* Ti3CrMo2N6 (P-6): AM05 density of states within about 0.4 eV of the Fermi level 0.309 states/eV per atom, spin polarisation near the Fermi level 4.90 %, largest spin moment on one atom 0.107 μB
* ThRhSi3 (I4mm), Zn substituting for Si (4-fold site), 1 in 15: r²SCAN density of states within about 0.4 eV of the Fermi level 0.342 states/eV per atom
* half-Heusler NiMnSb (F-43m), substitutional Ga on the Sb site, 1/8 substitution: GGA-PBEsol density of states within about 0.4 eV of the Fermi level 0.310 states/eV per atom, spin polarisation near the Fermi level 65.76 %, net spin moment of the cell 30 μB, largest spin moment on one atom 3.552 μB
* Mo2WVS8 (Pmm2): PBE+D3(BJ) density of states within about 0.4 eV of the Fermi level 0.243 states/eV per atom, energy of mixing from W3VS8 and Mo3VS8 in the Pmm2 structure -0.427 meV/atom
* A15 Cr3Ir, substitutional Ru on the Ir site, x_Ru = 25%: r²SCAN density of states within about 0.4 eV of the Fermi level 1.298 states/eV per atom
* SrHfSb4 (Aem2), substitutional W on the Hf site, 1/4 substitution: GGA-PBEsol density of states within about 0.4 eV of the Fermi level 0.569 states/eV per atom
* marcasite FeTe2 (Pnnm), Co substituting for Fe, 12.5% Co: r²SCAN density of states within about 0.4 eV of the Fermi level 0.473 states/eV per atom
* FeCo2Ni (Cmmm): r²SCAN density of states within about 0.4 eV of the Fermi level 0.824 states/eV per atom, spin polarisation near the Fermi level -69.33 %, largest spin moment on one atom 2.871 μB
* CaAl2Si2 (P-3m1): AM05 density of states within about 0.4 eV of the Fermi level 0.154 states/eV per atom
* alpha-MnTe(11-20) surface (P63/mmc), slab thickness = 8.4 Å: DFT-LDA (remark: not the ground state) density of states within about 0.4 eV of the Fermi level 0.929 states/eV per atom, spin polarisation near the Fermi level -6.20 %, largest spin moment on one atom 3.706 μB
* ZnGePAs (R3m), Al substituting for Zn, 25% Al: r²SCAN density of states within about 0.4 eV of the Fermi level 0.201 states/eV per atom
* PaN (Fm-3m): r²SCAN density of states within about 0.4 eV of the Fermi level 0.645 states/eV per atom
* four-layer hexagonal BaRuO3, neutral vacancy on the Ba sublattice (site 2 of 2), cell size N_atoms = 40: GGA-PBE (remark: doubtful) density of states within about 0.4 eV of the Fermi level 0.598 states/eV per atom
* HfFe2 (Fd-3m): DFT-LDA density of states within about 0.4 eV of the Fermi level 1.115 states/eV per atom, spin polarisation near the Fermi level -11.90 %, largest spin moment on one atom 1.414 μB
* MnP-type PtSi: r²SCAN density of states within about 0.4 eV of the Fermi level 0.237 states/eV per atom
* InMnO3 (P63/mmc), neutral vacancy on the O sublattice (4-fold site), cell size N_atoms = 30: vdW-DF (remark: not the ground state) density of states within about 0.4 eV of the Fermi level 0.176 states/eV per atom, spin polarisation near the Fermi level 25.53 %, net spin moment of the cell 23.35 μB, largest spin moment on one atom 3.906 μB
* Mo3NbS8 (P-6m2): DFT-LDA density of states within about 0.4 eV of the Fermi level 0.189 states/eV per atom
* Li3Ag3Sn2 (Pmmm), substitutional Au on the Li site (next to 6 Ag, 2 Li and 4 Sn), 1/12 substitution: rSCAN density of states within about 0.4 eV of the Fermi level 0.282 states/eV per atom
* alpha-Ta: optB88-vdW density of states within about 0.4 eV of the Fermi level 1.323 states/eV per atom
* Ta7Nb (Im-3m): GGA-PBE density of states within about 0.4 eV of the Fermi level 1.313 states/eV per atom
* Ru2CoNiAl4 (R-3m), substitutional Pd on the Ru site, 1/8 substitution: GGA-PBEsol density of states within about 0.4 eV of the Fermi level 0.290 states/eV per atom
* HfPtSe3Te (P3m1), Zr substituting for Hf, 1 in 4: PBE+D3(BJ) density of states within about 0.4 eV of the Fermi level 0.236 states/eV per atom
* antiperovskite Sc3SnC, neutral vacancy on the Sn sublattice, cell size N_atoms = 35: LAK density of states within about 0.4 eV of the Fermi level 0.551 states/eV per atom
* rock-salt ZrC (Fm-3m): GGA-PBE density of states within about 0.4 eV of the Fermi level 0.163 states/eV per atom, shear modulus (Hill average) 161.9 GPa, Young's modulus (Hill average) 391.1 GPa, elastic constant C11 458.8 GPa, elastic constant C12 105.5 GPa, elastic constant C44 152.7 GPa; vs experiment: shear modulus = 166 GPa (polycrystal, 298 K), Young's modulus = 390 GPa (293 K), C11 = 472 GPa (cubic, single crystal, 298 K), C12 = 98.7 GPa (cubic, single crystal, 298 K), C44 = 159.3 GPa (rock salt, single crystal)
* Ag3Au5 (I4/mmm): GGA-PBEsol density of states within about 0.4 eV of the Fermi level 0.267 states/eV per atom
* VTaC2 (P4/mmm), substitutional W on the vanadium site, x_W = 25%: GGA-PBEsol density of states within about 0.4 eV of the Fermi level 0.484 states/eV per atom
* Ag5Pb2O6 (P-31m), neutral Pb on the Ag site (6-fold site), cell size N_atoms = 26: DFT-LDA density of states within about 0.4 eV of the Fermi level 0.191 states/eV per atom
* CSi5 (P3m1): SCAN density of states within about 0.4 eV of the Fermi level 0.102 states/eV per atom
* KIn4 (I4/mmm), substitutional Cs on the K site, 1/5 substitution: r²SCAN density of states within about 0.4 eV of the Fermi level 0.340 states/eV per atom
* hcp Y, neutral C at an interstitial site, cell size N_atoms = 36: DFT-LDA density of states within about 0.4 eV of the Fermi level 1.594 states/eV per atom
* TiReSi (P-62m), neutral vacancy on the Si sublattice (6-fold site), cell size N_atoms = 27: r²SCAN density of states within about 0.4 eV of the Fermi level 0.524 states/eV per atom
* Cd2AuAg (Fm-3m): DFT-LDA density of states within about 0.4 eV of the Fermi level 0.239 states/eV per atom